| Compound | Space group | Case | Functional | Substitution energy [eV] |
|---|---|---|---|---|
| Pt5Ga3 | Cmmm | Zn replacing Ga (next to 2 Ga and 10 Pt), 1 in 12 | DFT-PBEsol | -0.06 |
| ordered In0.6Al0.4As | Cm | P replacing As (site 2 of 5), 1 in 15 | PET-OMat-S+D3(BJ) (machine-learned potential) | -0.13 |